Calculated properties

Q: What does hybrid DFT (HSE06) give for Fe5Ge2Mo (P-4m2, tetragonal) (remark: doubtful: the cell and its end members may not have kept one structure)?
A: The enthalpy of mixing ΔH_mix from the Pm-3n end members Fe3Ge and Mo3Ge is 122.7 meV atom⁻¹.

Task: estimate the hybrid DFT (HSE06) result for Fe3Mo3Ge2 (R32) (remark: doubtful).
Answer: enthalpy of mixing ΔH_mix from the Pm-3n end members Fe3Ge and Mo3Ge 269.8 meV atom⁻¹